DFT results

compound, system, method, distance between the central Zr and the leaving O [angstrom], magnitude of the imaginary vibrational frequency [cm-1], bond-forming Zr–F distance [angstrom], entering group–reaction centre–leaving group angle [degrees]
TS1 for Zr-O cleavage of Zr(OH)F₂-OZr(OH)₃ (ZrO₂ cluster model) by aqueous F⁻, "3 further explicit waters, etchant at 1 mol/L, a path on which the metal first binds the new group; at this point: Zr-F forms and H transfer", B3LYP-D4/C-PCM, 1.989, 91, 3.424, 69